Calculated properties

Nb6GeTe (space group Pm-3, cubic) by r²SCAN -> magnetic moment 0.00 μB per atom
thorium osmium phosphide (ThOs2P2) (space group P4/nmm, tetragonal) by r²SCAN -> magnetic moment 0.00 μB per atom